cubic Mo3Co2AsN (Fd-3m, No. 227) / r²SCAN / rigidity modulus 125 GPa / elastic modulus (E) 327 GPa
rhombohedral LiAuSc6I12 (lithium gold scandium iodide) (R-3, No. 148) / HSE06 / theoretical E_gap 1.2 eV
triclinic Nd2(C2H10N2)(SO4)4 (P-1, No. 2) / r2SCAN+D4 / formation enthalpy -1.5 eV atom⁻¹
RhPd4In4Ga (R3m) / HSE06+D3 / net magnetization 0.0 Bohr magnetons per atom